Formula & Case & Method & Remark & Result \\
\hline
low quartz (SiO$_2$) & native oxygen interstitial next to a native oxygen interstitial, charge 0, spin 1, about C1 symmetry, nucleus: O with 2 Si at 1.60 to 1.61 Å, 2.47 Å from the atom with the most spin & DD-PBE0 on HSE06 geometries & - & ¹⁷O A$_{iso}$ 2.86 MHz; ¹⁷O axial hyperfine parameter b with A∥ = a + 2b 0.36 MHz; quadrupolar coupling constant χ of oxygen-17 -6.51 MHz; spin density integrated over the atom's Voronoi cell 0.000 electrons \\
O-loss channel forming WF⁻ in DEA to gaseous WOF & - & ωB97M-V//ωB97X-D3(BJ) & not checked against measurements & thermodynamic threshold energy at 0 K 6.27 eV \\
amorphous InGaZnO4 & O atom (bonded to 2 In and 1 Zn; 2.61 Å from the defect) at interstitial H (charge -1; as H on metal; nearest metals In at 1.8 Å, In at 2.0 Å, Ga at 3.0 Å, Ga at 3.0 Å and In at 3.1 Å) & r²SCAN & not checked against measurements; a learned potential made the glass; usually not the lowest form at this charge; includes a lasting rearrangement of the glass; without the cell's charged background, about 0.2 eV higher per unit of positive charge; with the core hole its sign may differ & initial-state contribution to the O 1s binding energy shift from the average over O atoms in the defect-free film -0.58 eV; defect-induced initial-state shift in the O 1s binding energy of the same atom -0.44 eV \\
amorphous indium gallium zinc oxide with an atomic ratio of In:Ga:Zn = 5:1:3 & Ga atom (bonded to 4 O; 2.54 Å from the defect) at interstitial H (charge +1; as a hydroxyl; nearest metals Zn at 2.2 Å, Ga at 2.5 Å, In at 2.7 Å, In at 2.7 Å and In at 2.7 Å) & LAK on r²SCAN geometries & such values missed their lab check; a learned potential made the glass; the structure isn't a minimum in HSE06 & ⁷¹Ga quadrupolar coupling constant C_Q 23.0 MHz \\
a-Al$_2$O$_3$ with an OH site density of 7.2 sites/nm² & reaction O-H* + SiPh(OMe)3 → O-SiPh(OMe)2* + MeOH (SiPh(OMe)3 = trimethoxy(phenyl)silane), 2.22 nm² cell & HSE06-D3(BJ)//r²SCAN+rVV10 & r2SCAN+rVV10 missed its lab check on barriers; a higher saddle may lie on the way; a lower path may exist; an unconfirmed saddle; one patch of a glass that a learned potential made; the saddle may be that of another motion; the slab has a lower form & E$_a$ from the adsorbed state 0.23 eV; TS energy relative to separated reactants -1.47 eV \\
clean copper (111) surface & inhibitor layer of methanesulfonic acid (bound by MeSO3H → CH3SO3* + ½ H2), 1.48 nm² cell, 0.7 molecules per nm² & r²SCAN+rVV10 & - & electronic work function (eWF) 4.27 eV \\
reaction Mo(N(CH3)2)4* → Mo(CH3NCH2)(N(CH3)2)3* + H* on Mo(321) & - & rev-vdW-DF2 & this method missed its lab check; the barrier may be far too high, as the path may not begin at the reactant's lowest pose & activation energy from the adsorbed reactant 0.48 eV; transition-state energy referenced to the vapor-phase reactant -3.83 eV \\
clean NiSi(010) surface (indexed in Pnma with b as the shortest axis) & surface Ni atom (bonded to H and 4 Si, and to Si of the adsorbate; 0.1 Å below the adsorbate-free surface's top heavy atom) beside reacted SiH2 (split into SiH (on Ni and Si) and H (on Ni)), coverage 0.89 per nm² & r²SCAN+rVV10 & the thin slab distorts; the surface is metastable, as it has a lower form; other products may be lower & nickel–hydrogen bond length 1.65 angstrom; shortest Ni–Si bond length 2.28 angstrom; longest Ni–Si bond length 2.73 angstrom; Ni–Si bond length to the adsorbate 2.40 angstrom \\
organosilicate glass (SiCOH) with one methyl group to three Si (modelled as Si30C10O55H30) & reaction Si-CH3 + HCl → Si-Cl + CH4 of one molecule with one Si-CH3 bond, at one 1.83 Å bond picked as typical, with the attacked Si bonded to 3 O and 1 C, and the leaving C to 3 H and 1 Si at angles of 110°, 110° and 112° to the bond & r²SCAN+rVV10 & this method missed its lab check on reaction energies; the glass is a bond-switching model & E$_{products}$ − E$_{reactants}$ (free molecule and empty glass as reactants, byproduct removed to the gas phase) -0.99 eV \\
amorphous HfO$_2$ with 6.7 OH/nm² after adsorption of 1.7 HF/nm² & 1.20 nm² cell & r²SCAN+rVV10 & a rebuilt layer, which a real surface needn't reach; from a provisional projection; one patch of a glass that a learned potential made & avg. ICOHP (Hf–O back bonds, intact), before modification, surface Hf binding 1 added F -4.81 eV; mean ICOHP of remaining hafnium–oxygen back bonds after the modification at surface Hf attached to 1 added F -4.39 eV \\
ionization of [Ni(C$_2$O$_4$)(H$_2$O)$_4$] in water to its conjugate base [Ni(C$_2$O$_4$)(OH)(H$_2$O)$_3$]⁻ and H⁺ & ligand, in any protonation state: oxalate & PBE0-D3(BJ)/SMD//B3LYP-D4 with no outer waters and a literature proton hydration energy & the same calculation in ωB97M-V/SMD missed its lab check; the method's mean absolute error on like measurements is 4.1 log units & −log K$_a$ at 25 °C 14.4 \\
bare RuAl(110) & C atom (bonded to H, 2 C and Ni; one of 2 alike) of intact adsorbed NiCp2, coverage 1.00 per nm² & PBEsol ΔSCF on r²SCAN+rVV10 geometries & its lab check passed, but had no case like this; partly dissociated, with a bond stretched by over 18% & C 1s core-level binding energy (CLBE, Fermi-level reference, aligned to one measured peak) 284.04 eV \\
bare Si(100) slab with buckled Si–Si dimers in p(2×2) periodicity & Si3H8 adsorbed, 1.18 nm² cell & r²SCAN+rVV10 & - & change in the cell's dipole moment on adsorption (positive if its positive end points outward) 0.35 e Å; zero-point energy correction to the adsorption energy 0.00 eV \\
clean ruthenium (0001) surface & reaction RuO4 → RuO3* + O* at a full inhibitor layer of 2,2,6,6-tetramethyl-3,5-heptanedione (enol) (bound by Hthd → C11H19O2* + ½ H2; 1.9 per nm²), 1.57 nm² cell, gas at 10 Pa & transition-state theory on rev-vdW-DF2//r²SCAN+rVV10 & not checked against measurements; from a constrained structure, not a true saddle; other bonds change too; the adsorbed precursor is ionized, so this holds only at about one per cell; the inhibitors move aside, over an unknown barrier; the top may be a constrained point on the way into the layer; with estimated vibrations & log10 of the net rate per site in s⁻¹ at 150 °C, ignoring competing reactions 4.3; log10 of the net rate per site in s⁻¹ at 250 °C, ignoring competing reactions 4.2; log10 of the net rate per site in s⁻¹ at 350 °C, ignoring competing reactions 4.0 \\
CCF adsorbate on Ir(111) & - & rev-vdW-DF2 & - & minimum bond length from adsorbed-species carbon to surface iridium 1.90 angstrom; C–C bond length in the adsorbate 1.40 angstrom; carbon–fluorine bond length in the adsorbate 1.30 angstrom \\
surface reaction TaI₅(ads) + AlCl₃(ads) → AlCl₃I(ads) + TaI₄(ads) on Al-terminated Al₃Ta(110) & - & harmonic transition-state theory on optB88-vdW//rev-vdW-DF2 & the same calculation in rev-vdW-DF2 missed its lab check on barriers; close to its periodic image, so may depend on the cell's size; further bonds break past the saddle & log10 of the forward reaction rate per site in s⁻¹ at unit coverages and 200 °C 5.6; log10 of the forward reaction rate per site in s⁻¹ at unit coverages and 300 °C 6.7; log10 of the forward reaction rate per site in s⁻¹ at unit coverages and 400 °C 7.5; log10(k$_{rev}$/s⁻¹) at 300 °C, per site at unit coverages 2.3 \\